Calculated properties

## FeRh4AuGa2 (No. 123), neutral antisite iron on the gallium sublattice (next to 4 Fe and 8 Rh), pure-element reservoirs, 32-atom supercell
r2SCAN results
remark: doubtful: it relaxed to a cell whose proportions differ from the given one's by over 8%
defect formation energy: 1.12 eV

## ThCd2 (No. 191)
r2SCAN results
remark: doubtful
density of states within about 0.2 eV of the Fermi energy: 0.811 states/eV per atom
avg. Fermi velocity vF: 4.412 10⁵ m/s

## YIr4Ga6, (001) film, about 9 Å thick (on the ordered crystal's own axes), with Cd for the outermost Ga
sX-LDA results
remark: doubtful: this k-mesh is coarse for a metal
work function φ: 4.18 eV

## TaMo (No. 12), (100) surface plane, 4.0-Å-thick slab
LDA results
density of states within about 0.2 eV of the Fermi energy: 1.278 states/eV per atom

## Cs2BiF6 (No. 164), (10-10) surface plane, 11.2-Å-thick slab
r2SCAN results
work function φ: 5.11 eV

## Zr2AgAl (No. 123)
r2SCAN results
density of states within about 0.4 eV of the Fermi energy: 0.743 states/eV per atom

## TiVO4 (P21/m), (010) surface, 5.5 Å film
TASK results
magnetic moment per atom: 0.17 μB/atom

## Hf3Rh2PdAl3 (No. 189), (10-10) surface plane, 6.2-Å-thick slab
r2SCAN results
surface energy γ: 2.25 J m⁻²

## Bi2SO6 (No. 15), (001) surface plane, 11.7-Å-thick slab
HSE06 results
surface energy γ: 0.31 J m⁻²

## manganese monoboride (No. 141)
HSE06 results
total spin moment per cell: 40.52 μB
maximum local spin moment: 2.787 μB

## cesium cobalt trichloride (No. 194), copper incorporated on the cobalt sublattice, 25% Cu-doped
LDA results
density of states within about 0.4 eV of the Fermi energy: 0.696 states/eV per atom
spin polarisation of the electronic states near the Fermi level: -64.89 %
total spin moment per cell: 9.966 μB
maximum local spin moment: 2.428 μB

## TiMoSn (No. 139), (110) surface plane, 4.4-Å-thick slab
SCAN+rVV10 results
density of states within about 0.2 eV of the Fermi energy: 1.033 states/eV per atom

## Hf2ZrS4Se2, neutral vacant selenium site (next to 1 Hf and 2 Zr) in a sheet, periodic cell with 27 atoms
r2SCAN results
vertical height h between the lowest and highest atoms: 3.191 Å
average outward movement of the atoms coordinating the defect site: 0.337 Å
maximum host-atom displacement: 0.354 Å

## MgHg2ZnTe4 (No. 160), (11-20) surface plane, 9.0-Å-thick slab
HLE16 results
conduction band minimum below the vacuum level: 4.97 eV

## LiMgH3 (No. 148), (11-20) surface plane, 9.9-Å-thick slab
WC results
remark: doubtful: it includes the strain energy of another functional's geometry
surface energy γ: 0.65 J m⁻²

## NaLi2Sb (No. 225), (110) surface plane, 16.7-Å-thick slab
PBEsol results
E_vac − E_VBM: 3.73 eV